First-principles data

Si5C7 (Pmm2), neutral silicon-on-carbon antisite (Si_C) (site 6 of 7), 48 atoms/cell by r2SCAN-L -> density of states within about 0.4 eV of the Fermi level 0.112 states/eV per atom
ZnRu4Hf5 (P4/mmm), neutral zinc vacancy (V_Zn), 40 atoms/cell by DFT (PBEsol) -> density of states within about 0.4 eV of the Fermi level 0.359 states/eV per atom
Co8Mn3AlGa4 (Pm-3m) by DFT (PBEsol) -> density of states within about 0.4 eV of the Fermi level 0.702 states/eV per atom, spin polarisation near the Fermi level 54.09 %, shear modulus (Hill average) 86.78 GPa, Young's modulus (Hill average) 229.0 GPa, highest zone-centre vibration of the computed cell 349.5 cm⁻¹, largest spin moment on one atom 2.683 μB
Ti6PtIn (Pm-3), neutral O interstitial, 32-atom cell by HSE06 hybrid DFT -> density of states within about 0.4 eV of the Fermi level 0.624 states/eV per atom
IrRuYSi2 (I-4m2), neutral ruthenium vacancy (V_Ru), 25 atoms/cell by rev-vdW-DF2 -> density of states within about 0.4 eV of the Fermi level 0.406 states/eV per atom
Pd4Hf3Si4 (Immm) by vdW-DF-C09 -> density of states within about 0.4 eV of the Fermi level 0.334 states/eV per atom
AlRuZr (P31m), neutral aluminum vacancy (V_Al), 27 atoms/cell by HSE06 hybrid DFT -> density of states within about 0.4 eV of the Fermi level 0.525 states/eV per atom
4Ha-tantalum diselenide, platinum-for-tantalum substitution (Pt_Ta) (site 1 of 3), 1 in every 16 substituted by rVV10 (remark: doubtful: the cell isn't fully relaxed) -> density of states within about 0.4 eV of the Fermi level 0.583 states/eV per atom
AlZrMg14 (Amm2), silver-for-magnesium substitution (Ag_Mg) (site 5 of 7), 1 in every 28 substituted by AM05 -> density of states within about 0.4 eV of the Fermi level 0.449 states/eV per atom
NiZr5Sb3 (P63/mcm), scandium-for-zirconium substitution (Sc_Zr) (8-fold site), 1 in every 20 substituted by HSE06 hybrid DFT -> density of states within about 0.4 eV of the Fermi level 0.515 states/eV per atom
bismuth oxytelluride (I4/mmm) by DFT (PBEsol) -> density of states within about 0.4 eV of the Fermi level 0.072 states/eV per atom
MgSc2Ni (P4/mmm), Pb substituting for Mg, 1 in 8 by DFT (PBEsol) -> density of states within about 0.4 eV of the Fermi level 0.786 states/eV per atom
Al9CoRuMo (P1), neutral molybdenum-on-aluminum antisite (Mo_Al) (site 3 of 5), 36 atoms/cell by DFT (PBEsol) -> density of states within about 0.4 eV of the Fermi level 0.429 states/eV per atom, spin polarisation near the Fermi level -26.33 %, net spin moment of the cell 2.904 μB, largest spin moment on one atom 0.888 μB
Ca2Sr2Si3GeN4 (Pm) by N12 -> density of states within about 0.4 eV of the Fermi level 0.196 states/eV per atom
Au2AgInSb (P3m1), neutral Sb-on-In antisite, 30-atom cell by optB88-vdW -> density of states within about 0.4 eV of the Fermi level 0.389 states/eV per atom
SrMg3Ag2 (P6/mmm) by HSE06 hybrid DFT -> density of states within about 0.4 eV of the Fermi level 0.442 states/eV per atom
Sn2AlZr5 (C2/c) by HISS -> density of states within about 0.4 eV of the Fermi level 0.681 states/eV per atom
cubic Laves phase Co2Ti, magnesium-for-cobalt substitution (Mg_Co), 1 in every 16 substituted by r2SCAN+rVV10 -> density of states within about 0.4 eV of the Fermi level 1.304 states/eV per atom
W14TiHf (Cmmm), neutral hafnium-on-tungsten antisite (Hf_W) (site 1 of 6), 32 atoms/cell by HSEsol -> density of states within about 0.4 eV of the Fermi level 0.458 states/eV per atom
HgCd5O6 (C2/m) by DFT (PBEsol) (remark: doubtful) -> density of states within about 0.4 eV of the Fermi level 0.284 states/eV per atom
PdPt4MgSb (P4/mmm) by revTPSS -> density of states within about 0.4 eV of the Fermi level 0.420 states/eV per atom
Mo7W (P4/mmm) by HSE06 hybrid DFT -> density of states within about 0.4 eV of the Fermi level 0.450 states/eV per atom
YRhBC (P4/nmm), N substituting for C, 1 in 8 by TM -> density of states within about 0.4 eV of the Fermi level 0.408 states/eV per atom
AlGa4Pd (I4/mcm), neutral palladium-on-gallium antisite (Pd_Ga), 24 atoms/cell by mBEEF -> density of states within about 0.4 eV of the Fermi level 0.310 states/eV per atom
2H-niobium diselenide (P63/mmc), chlorine-for-selenium substitution (Cl_Se), 1 in every 16 substituted by r2SCAN+D3(BJ) (remark: doubtful: the cells may differ in a second way, such as a distortion that only some of them made, so their differences needn't come from the stated change) -> density of states within about 0.4 eV of the Fermi level 0.574 states/eV per atom
CuAuMg4 (I422), neutral gold-on-magnesium antisite (Au_Mg), 48 atoms/cell by HSE06 hybrid DFT -> density of states within about 0.4 eV of the Fermi level 0.314 states/eV per atom
layered perovskite distrontium ruthenate (I4/mmm) by N12 -> density of states within about 0.4 eV of the Fermi level 0.499 states/eV per atom
ZrSe2 (C2/m) by r2SCAN meta-GGA -> density of states within about 0.4 eV of the Fermi level 0.237 states/eV per atom, shear modulus (Hill average) 33.38 GPa, Young's modulus (Hill average) 84.84 GPa, Poisson's ratio (Hill average) 0.271, longitudinal speed of sound in a polycrystal 4.104 km/s, transverse speed of sound in a polycrystal 2.300 km/s
PbTe3 (P4/nmm) by vdW-DF -> density of states within about 0.4 eV of the Fermi level 0.502 states/eV per atom
AgPt9Mg2 (P4/mmm), gold-for-magnesium substitution (Au_Mg), 1 in every 8 substituted by DFT (PBEsol) -> density of states within about 0.4 eV of the Fermi level 0.777 states/eV per atom
AlIn3Sb4 (P-1), neutral interstitial hydrogen (H_i), 32 atoms/cell by r2SCAN+SOC -> density of states within about 0.4 eV of the Fermi level 0.488 states/eV per atom
CuRhSe4 (P2/m), iron-for-copper substitution (Fe_Cu), 1 in every 4 substituted by WC -> density of states within about 0.4 eV of the Fermi level 0.390 states/eV per atom, spin polarisation near the Fermi level -29.20 %, net spin moment of the cell 2.96 μB, largest spin moment on one atom 2.881 μB